DFT results

r2SCAN run on AuCu3 in I4/mmm, (100) surface, 7.4 Å film finished: work function = 4.62 eV
optB88-vdW run on Fe5Ir in P4/mmm, (101) surface, 10.7 Å film finished: work function = 3.93 eV
PBEsol run on ordered SrMg0.8Zn0.2 in #123, (101) surface plane, 11.9-Å-thick slab finished: work function = 2.87 eV
WC run on WRu6Al5 in Cmmm, (010) surface, 6.3 Å film finished: work function = 4.56 eV
r2SCAN+SOC run on Ag1 Rh2 Si1 in #123, (110) surface plane, 4.0-Å-thick slab finished: work function = 4.74 eV
PBEsol run on VRu3, (111) film, about 9 Å thick, with Ni for the outermost Ru finished: work function = 4.68 eV
r2SCAN run on Ba1 Ir4 La8 in #12, (110) surface plane, 12.3-Å-thick slab finished: work function = 2.57 eV
PBEsol run on Si6 V2 W1 in #21, (001) surface plane, 12.7-Å-thick slab finished: work function = 4.19 eV